Simulation summary

PET-OMat-S (machine-learned potential) run on CaTiIrAl (P4/nmm), -1.5% biaxial strain in the (110) plane finished: E_strain = 3.756 meV per atom, mean biaxial stress (tension positive) = -2.294 GPa
CHGNet 0.3.0 (machine-learned potential) run on α-AgGaO2 (R-3m, no. 166), -0.8% strain applied along the [0001] axis finished: E_strain = 0.730 meV per atom, applied uniaxial stress (σ > 0 for tension) = -2.458 GPa
DFT-r2SCAN run on Pd5 Re1 (Cmmm, no. 65), ε_biax = +2.4% in the (001) plane, all other strains zero (remark: doubtful) finished: E_strain = 23.09 meV per atom
DFT-r2SCAN run on Co1 P2 U1 (P4/nmm, no. 129), +3% strain applied along the [001] axis (remark: doubtful) finished: E_strain = 7.218 meV per atom, applied uniaxial stress (σ > 0 for tension) = 4.829 GPa